At the DFT-PBEsol level, HfGeO4 (space group Cmmm) shows a static dielectric constant of 20.4.

At the r²SCAN+D3(BJ) level, LuBiO$_{4}$ (space group P2$_{1}$/c) (remark: doubtful) shows a static dielectric constant of 24.0.

At the DFT-PBEsol level, Na2SnMoN4 (space group I-4) shows a static dielectric constant of 12.6.

According to DFT-PBEsol, CdV2O6 (space group Amm2) has a static dielectric constant of 13.9.